Calculated properties

Calculations on Na on Ti's site in TiO2-II (Pbcn) with the study of a defect in HSE06 (with r2SCAN's lattice and size correction) yield a HSE06 donor ionization energy of 2.96 eV, a HSE06 defect acceptor level above the VBM of 1.26 eV and a HSE06 ionization energy of the deepest defect level, measured from the nearer band edge of 1.26 eV.

With the study of a defect in HSE06 (with r2SCAN's lattice and size correction), we obtain for Cl_Si in 4H-silicon carbide a HSE06 donor ionization energy of 2.06 eV, a HSE06 defect acceptor level above the VBM of 1.95 eV and a HSE06 ionization energy of the deepest defect level, measured from the nearer band edge of 1.19 eV.

Calculations on V_Se in Sc4SeS5 (C2/m, #12) with a hydrogen-like model (on r2SCAN's band mass) (remark: a hydrogen-like estimate) yield a HSE06 donor ionization energy of 0.02 eV and a HSE06 ionization energy of the deepest defect level, measured from the nearer band edge of 0.07 eV.

Calculations on Se_i in Sn2WO5 (P2_1/c, #14) with the study of a defect in HSE06 (with r2SCAN+rVV10's lattice and size correction) yield a HSE06 donor ionization energy of 1.76 eV, a HSE06 defect acceptor level above the VBM of 2.44 eV and a HSE06 ionization energy of the deepest defect level, measured from the nearer band edge of 1.15 eV.

Calculations on Ge_i in ZnInGeAs3 (Cm, #8) with a hydrogen-like model (on r2SCAN+rVV10's band mass) (remark: a hydrogen-like estimate) yield a HSE06 donor ionization energy of 0.00 eV and a HSE06 ionization energy of the deepest defect level, measured from the nearer band edge of 0.02 eV.

With the study of a defect in HSE06 (with r2SCAN's lattice and size correction), we obtain for Mn_Bi in tetragonal beta-bismuth oxide a HSE06 donor ionization energy of 1.44 eV, a HSE06 defect acceptor level above the VBM of 1.80 eV and a HSE06 ionization energy of the deepest defect level, measured from the nearer band edge of 1.32 eV.

With the study of a defect in HSE06 (with r2SCAN's lattice and size correction), we obtain for Te_Ti in Ba2Ti3O8 (C2/m, #12) a HSE06 donor ionization energy of 1.60 eV and a HSE06 ionization energy of the deepest defect level, measured from the nearer band edge of 1.60 eV.

With the study of a defect in HSE06 (with r2SCAN's lattice and size correction), we obtain for V_Se in MgZn3Se4 (I-42m, #121) a HSE06 donor ionization energy of 1.04 eV, a HSE06 defect acceptor level above the VBM of 2.64 eV and a HSE06 ionization energy of the deepest defect level, measured from the nearer band edge of 1.04 eV.